Calculated properties

Formula & Case & Functional & Remark & Energy per atom relative to the bulk metal [eV] & Binding energy per atom relative to free atoms (positive = bound) [eV] & Dissociation energy into adsorbed 4-atom and 2-atom clusters [eV] & Dissociation energy into adsorbed 3-atom and 3-atom clusters [eV] \\
\hline
Ir_6 on clean monoclinic WO$_{3}$(001) & lowest-energy isomer identified, without surface reaction & PBEsol & the same calculation in r2SCAN+rVV10 missed its lab check & 2.33 & 6.04 & 2.86 & 3.95 \\
cluster of 6 gold atoms on a silanized, (101)-oriented α-cristobalite SiO$_{2}$ substrate with 2.4 trimethylsilyloxy and 2.4 OH groups per square nanometre & lowest-energy isomer identified, without surface reaction & r2SCAN+rVV10 & this method missed its lab check; may include a change of the surface itself; an atom lies within the surface & 1.37 & 2.45 & 1.49 & 3.12 \\